First-principles data

Compound	Space group	Case	Method	Remark	Highest Γ-point phonon frequency [1/cm]	expt.
TiSiC₂	P4̄m2	+0.8% uniaxial strain along [100]	PBEsol	without LO-TO splitting	756	-
Sc₃Au₂Zn	P4/mmm	-	HSE06	without LO-TO splitting	236	-
InGa₃N₃As	Cm	+3% biaxial strain in the (010) plane, other dimensions held	PBEsol	without LO-TO splitting	546	-
Sc₂HfTe₄	Cmmm	-1% biaxial strain in the (001) plane	PBEsol	without LO-TO splitting	256	-
δ-Al₃Ni₂	-	-3% uniaxial strain along [11-20]	HSE06	without LO-TO splitting	393	-
paramontroseite VO₂	Pnma	-1% biaxial strain in the (001) plane	PBEsol	without LO-TO splitting	652	unstrained VO2 (low-temperature phase, P21/c): highest zone-centre phonon 710 cm⁻¹ (infrared-active, E perpendicular to a_m, infrared spectroscopy)
Be2Hg2STe3	Pmm2	-	HSE06	without LO-TO splitting	495	-
ordered Hg₀.₂Zn₀.₈Te	I4̄m2	-	HSE06	without LO-TO splitting	195	-